{"formula": "magnesia", "case": "platinum at the magnesium position (PtMg), charge 0, spin 1, about Oh symmetry, nucleus: Pt with 6 O at 2.23 Å, part of the defect and with the most spin", "xc": "hybrid DFT (HSE06)", "spin-up minus spin-down electron count in the atom's Voronoi cell [electrons]": 1.348, "s-orbital spin population in the atom's PAW sphere [electrons]": -0.003, "site-projected net spin of p character (PAW sphere) [electrons]": 0.001, "d-orbital spin population in the atom's PAW sphere [electrons]": 1.363}
{"formula": "zinc-blende GaAs", "sg": "F-43m", "case": "As on Ga's site next to interstitial H, charge 0, spin 1/2, about C3v symmetry, nucleus: Ga with 4 As at 2.45 Å, 6.08 Å from the atom with the most spin, mean of 3 alike", "xc": "DD-PBE0 on HSE06 geometries", "remark": "this charge is never the stable one", "spin-up minus spin-down electron count in the atom's Voronoi cell [electrons]": 0.004}